| formula | symmetry | theory | result | experiment |
|---|---|---|---|---|
| B2 nickel monosilicide | - | r2SCAN meta-GGA | density 6.57 g/cm³; cohesive energy 4.90 eV/atom; states at Fermi level 0.212 per eV per atom | NiSi (B31 (MnP type), Pnma): density 5.86 g/cm³ |
| Cu3TeI | P-3m1, No. 164 | r2SCAN+rVV10 | density 6.71 g/cm³; energy above competing phases 31 meV/atom; cohesive energy 3.36 eV/atom | - |